First-principles data

According to SevenNet-0 (machine-learned potential), tetragonal LaYV2O8 (I-4, #82) (-2% isotropic strain within the (100) plane) has a mean atomic volume of 12.8 A^3/atom.
At the PET-OMAD-S (machine-learned potential) level, trigonal La4Sc2O9 (P3m1, #156) (remark: doubtful: it relaxed to a cell whose proportions differ from the given one's by over 8%) shows a mean atomic volume of 14.7 A^3/atom.
At the r²SCAN+SOC level, trigonal HfNb2RuN4 (P3m1, #156) shows a mean atomic volume of 11.0 A^3/atom.
At the OFR2 level, Li2HfZn3 (P4/mmm) shows a mean density of states in a window of roughly ±0.4 eV centred on EF of 0.482 states/eV per atom.